Computed values

Calculations on MgGa2SnAs4 (space group I-42m) with DFT (PBEsol) (remark: doubtful) yield a lattice thermal conductivity across the c axis at 300 K of 11.48 W/(m K).